Simulation summary

compound	method	remark	shortest interatomic distance to F at the top of the lowest hopping barrier [Å]	height above the topmost atom of the clean surface at the saddle point of the lowest-barrier hop [Å]	Hirshfeld spin moment (absolute value) of the diffusing adatom at the top of the lowest hopping barrier [μB]
isolated Cu adatom on F-covered Si(111) (F bound 1:1 to the top-layer Si atoms)	r2SCAN+rVV10	may depend on the cell and k-mesh; an idealized termination	2.17	-0.12	0.00